Computed values

Formula, System, Method, Remark, Result
(0001) slab in vacuum with 6 cation layers cleaved from bulk wurtzite GaN (space group P6_3mc), "2×2 in-plane cell, positive termination decorated with F⁻ and negative termination with H⁺, 1 of each per 35 Å²", LDA on r²SCAN+rVV10 geometries, "not checked against measurements; the relaxation didn't fully converge; unsure, as the film's gap is nearly or fully closed in r2SCAN+rVV10; without spin, though a triplet is lower in r2SCAN+rVV10; includes the effect of the field from its faces' net charge; it may have no barrier to the lower form; only metastable", "surface excess energy per unit area relative to the parent crystal and gaseous HF at 0 K, averaged over both sides 2.030 J/m²; energy relative to bulk wurtzite (P63mc) and isolated HF at 0 K 371.0 meV per cation; ΔE per surface charge pair added by HF uptake, vs. the bare slab (negative if favorable) -5.229 eV"
unsupported 8-cation-layer HfO₂ (112) slab cleaved from the tetragonal P42/nmc phase, "top and bottom surfaces each with 3 NH₃ added per 36 Å², Miller indices of the 3.6 × 3.6 × 5.2 Å cell", LDA on r²SCAN+rVV10 geometries, "not checked against measurements; the film left that phase as it relaxed, and what it became depends on the search", "surface excess energy per unit area relative to the parent crystal and gaseous NH₃ at 0 K, averaged over both sides -0.272 J/m²; relative energy ΔE taking the bulk m-phase (P21/c) and isolated NH₃ at 0 K as zero 37.5 meV per cation"
"slab model of the orthorhombic Pca21 Hf₀.₅Zr₀.₅O₂ (101) surface (free-standing, 8 cation layers)", "polar axis c, Hf and Zr in alternate planes, with 1 × (3 O replaced by 2 N) on each face per 37 Å² cell, faces named by its polarization as cut", r²SCAN on r²SCAN+rVV10 geometries, "not checked against measurements; the film left that phase as it relaxed, and what it became depends on the search", "surface excess energy per unit area, averaged over the top and bottom surfaces and referenced to the crystal and free NH₃ and H₂O at 0 K 3.708 J/m²; ΔE vs. bulk m-phase (P21/c) and free NH₃ and H₂O at 0 K 1119.4 meV per cation; vacuum level step across the film (positive-polarization side minus negative-polarization side) 0.07 eV"
unsupported 5-cation-layer ZrO₂ (111) slab cleaved from the cubic Fm-3m phase, "double-sided HF adsorption, 1 per side per 45 Å² cell", r²SCAN on r²SCAN+rVV10 geometries, "not checked against measurements; the film left that phase as it relaxed, and what it became depends on the search", "surface excess energy per unit area relative to the parent crystal and gaseous HF at 0 K, averaged over both sides 0.102 J/m²; relative energy ΔE taking the bulk m-phase (P21/c) and isolated HF at 0 K as zero 196.0 meV per cation"